When Co(C5H5)(CO)2 adsorbed on the clean Pd(111) surface (coverage 0.95 per nm², intact) is calculated with vdW-DF2, the shortest bond from adsorbate C to surface Pd is 2.07 Å.